Computed values

free-standing ZrO2 slab (parent phase: tetragonal P42/nmc, orientation: (101), cation layers: 6), indexed on a 3.6 × 3.6 × 5.2 Å cell, with 2 H2O taken up on each face, doped with 1 Sr for Zr and 1 O vacancy per 45 Å² cell, dopants in the outermost cation layer by one-shot HSE06 on r2SCAN+rVV10 orbitals and geometries (remark: not checked against measurements) => dopant solution energy (rocksalt SrO consumed, monoclinic ZrO2 formed) -1.443 eV per Sr